Calculated properties

According to rev-vdW-DF2, the GeSiO$_{4}$(010) surface in Cmmm, orthorhombic (thickness t = 9.3 Å) (remark: doubtful: it includes the strain energy of another functional's geometry) has a surface energy γ of 1.39 J/m2.

According to DFT (PBE), the GaAlN$_{2}$(11$\bar{2}$0) surface in P3m1, trigonal (thickness t = 9.4 Å) (remark: doubtful: the cell isn't fully relaxed) has a surface energy γ of 1.90 J/m2.

According to SCAN, the (110) surface of zinc-blende BP in F-43m (4.8 Å film) (remark: doubtful: it includes the strain energy of another functional's geometry) has a surface energy γ of 2.23 J/m2.

At the r2SCAN meta-GGA level, the hexagonal yttrium disilicide(11$\bar{2}$0) surface (thickness t = 10.2 Å) (remark: doubtful: it includes the strain energy of another functional's geometry) shows a surface energy γ of 0.61 J/m2.

At the DFT (PBE) level, the PtCu$_{3}$(110) surface in Pmmm, orthorhombic (thickness t = 6.5 Å) shows a surface energy γ of 1.36 J/m2.

At the r2SCAN+SOC level, the (100) surface of lautite (CuAsS) in Pnma (22.5 Å film) (remark: doubtful: it includes the strain energy of another functional's geometry) shows a surface energy γ of 0.46 J/m2.

According to BLYP, the ZrTiN$_{2}$(110) surface in P4/mmm, tetragonal (thickness t = 8.8 Å) (remark: doubtful: it includes the strain energy of another functional's geometry) has a surface energy γ of 0.96 J/m2.

According to DFT (PBE), the rutile tin dioxide(001) surface (thickness t = 9.7 Å) has a surface energy γ of 1.73 J/m2.

According to DFT (PBE), the CoCu(11$\bar{2}$0) surface in P$\bar{6}$m2, hexagonal (thickness t = 8.7 Å) has a surface energy γ of 1.94 J/m2.

According to DFT (PBE), the (100) surface of alpha-cristobalite SiO2 in P43212 (7.6 Å film) has a surface energy γ of 0.52 J/m2. As measured, SiO2 (phase not stated) has a mean surface energy of 0.307 J/m² (silica).

According to DFT (PBE), the B1 indium nitride(001) surface (thickness t = 9.4 Å) has a surface energy γ of 0.74 J/m2.

According to r2SCAN meta-GGA, the rock-salt lithium chloride(110) surface in Fm$\bar{3}$m, cubic (thickness t = 5.4 Å) has a surface energy γ of 0.44 J/m2.

According to DFT (PBE), the B2 NiMn(110) surface in Pm$\bar{3}$m, cubic (thickness t = 6.2 Å) has a surface energy γ of 1.77 J/m2.

At the r2SCAN meta-GGA level, the SrBi$_{2}$O$_{6}$(11$\bar{2}$0) surface in P$\bar{3}$1m, trigonal (thickness t = 5.6 Å) shows a surface energy γ of 0.99 J/m2.

At the AM05 level, the HfMoN$_{2}$(11$\bar{2}$0) surface in P$\bar{6}$m2, hexagonal (thickness t = 3.6 Å) (remark: doubtful: it includes the strain energy of another functional's geometry) shows a surface energy γ of 1.70 J/m2.

At the DFT (PBEsol) level, the Zr$_{2}$Ni(101) surface in I4/mcm, tetragonal (thickness t = 10.0 Å) shows a surface energy γ of 1.96 J/m2.